Simulation summary

NaMg2AlSe4 (I-42m)
functional: HSE06 hybrid DFT
calculated smallest direct gap: 3.575 eV